First-principles data

DFT (r2SCAN) run on WV3Hf2 (R-3m) finished: interband ε2 (3 eV) = 19, interband ε2 (5 eV) = 8.8